{"formula": "ordered SnSe0.5S1.5", "sg": "Pmc2_1", "xc": "PET-OMat-S (machine-learned potential)", "E_form [eV atom⁻¹]": -0.19}
{"formula": "FrAg2CuSe2", "sg": "C2/m", "xc": "PET-MAD-S 1.6 (machine-learned potential)", "remark": "doubtful: it relaxed to a cell whose proportions differ from the given one's by over 8%", "E_form [eV atom⁻¹]": -0.47}